## Ba2MgBi2F2 in P4/nmm
r2SCAN+rVV10 results
energy width ΔE of the transparent range above the lowest plasmon resonance: 0.45 eV
width of the photon-energy range with indefinite permittivity: 1.35 eV
CIELAB chroma: 19
perceptual lightness L*: 50
colour coordinate a*: -2
b* color value (+ yellow, − blue): -18